DFT results

zinc-blende gallium monoarsenide in #216, O_As–S_As center, charge +1, spin 1/2, about Cs symmetry, nucleus: As with 4 Ga at 2.44 to 2.48 Å, 2.48 Å from the atom with the most spin, mean of 2 alike by HSE06 (remark: this charge is never the stable one) → eQV_zz/h at the ⁷⁵As nucleus 28.8 MHz, η 0.51, Voronoi spin population of the atom 0.087 electrons, s-projected spin magnetization within the atom's PAW sphere 0.006 electrons, p-orbital spin population in the atom's PAW sphere 0.041 electrons, atomic d spin population ρd (PAW sphere) 0.001 electrons
wurtzite gallium mononitride in #186, As_N–Mn_Ga center, charge +2, spin 1, about C3v symmetry, nucleus: As with 1 Mn at 2.23 Å and 3 Ga at 2.32 Å, part of the defect, 2.23 Å from the atom with the most spin by HSE06 → eQV_zz/h at the ⁷⁵As nucleus 162 MHz, η 0.00, Voronoi spin population of the atom -0.155 electrons, s-projected spin magnetization within the atom's PAW sphere -0.004 electrons, p-orbital spin population in the atom's PAW sphere -0.108 electrons, atomic d spin population ρd (PAW sphere) 0.004 electrons
bixbyite In2O3 in Ia-3, As on O's site, charge +2, spin 1/2, about C1 symmetry, nucleus: As with 1 O at 1.79 Å and 3 In at 2.43 to 2.76 Å, part of the defect and with the most spin by HSE06 (remark: this charge is never the stable one) → eQV_zz/h at the ⁷⁵As nucleus -305 MHz, η 0.37, Voronoi spin population of the atom 0.598 electrons, s-projected spin magnetization within the atom's PAW sphere 0.004 electrons, p-orbital spin population in the atom's PAW sphere 0.319 electrons, atomic d spin population ρd (PAW sphere) 0.004 electrons